Computed values

With HISS, we obtain for SnPb2STe2(11-20) in P3m1 (11.0 Å film) a theoretical smallest direct gap of 1.414 eV.

With HSE12, we obtain for RhCaSb2 in P4/nmm (remark: doubtful) a density of states within about 0.2 eV of the Fermi level of 0.435 states/eV per atom.

With DFT (PBEsol), we obtain for the neutral yttrium vacancy in Zn2Ru2YC in P4/mmm (24-atom cell, from the pure elements) a formation energy of 4.48 eV.

With DFT (r2SCAN), we obtain for Mg4ZnS4Se in Cm an electron effective mass of 0.22 electron masses.

With r2SCAN+SOC, we obtain for La3P2S(11-20) in P-3m1 (4.2 Å film) a surface energy of 1.09 J/m².

Calculations on a neutral O vacancy (next to 2 Ge and 1 Si) in HfGe2SiO8 in C2/m (24-atom cell, from the pure elements) with DFT (PBEsol) yield a formation energy of 4.14 eV.

With DFT (r2SCAN), we obtain for Co4HfAs2 in P4_2/mnm a density of states within about 0.4 eV of the Fermi level of 0.619 states/eV per atom, a spin polarisation near the Fermi level of -49.47 % and a largest spin moment on one atom of 1.571 μB.

Calculations on Na5HCl3F in Cm with DFT (r2SCAN) yield a formation energy of -1.86 eV per atom.